DFT results

compound  symmetry  case  method  remark  result
GeInMoS8Y  No. 119  -  SevenNet-0 (machine-learned potential)  -  volume 25.2 Å³/atom
AlMg7  No. 187  neutral Al vacancy (V_Al), 48-atom supercell  revPBE  -  density of states within about 0.4 eV of the Fermi level 0.403 states/eV per atom
MoRu  Pm-3m  (110) surface, 6.6 Å film  GGA-PBEsol  doubtful: it includes the strain energy of another functional's geometry  surface energy 2.37 J/m2
(010) CuNa2O2 surface  No. 71  d_slab = 9.1 Å  r²SCAN  -  work function 3.25 eV